{"formula": "a-InGaZnO4 model prepared by cooling at 3 K/ps", "case": "Ga atom (bonded to 4 O at 1.81 to 1.92 Å) (the higher in coupling of 2 such), pristine, quenched model 2", "xc": "r2SCAN with semicore states", "remark": "such values missed their lab check; a learned potential made the glass", "NQCC C_Q for Ga-71 [MHz]": 29.9}